Computed values

M'-YTaO4 (space group P2/c), neutral O vacancy, O-rich
functional: DFT-r2SCAN
formation energy: 6.34 eV